Calculated properties

Crystal	Space group	System	Theory	Remark	sum of Cd atomic spin populations [electrons]	sum of Ge atomic spin populations [electrons]
diamond-cubic Ge	Fd-3m, No. 227	substitutional cadmium, charge state 0, total spin S = 1, near-C₃ᵥ symmetry, experimental lattice constants	PBEsol on HSE06 geometries	probably depends on the cell's size; sensitive to the k-mesh	0.11	1.89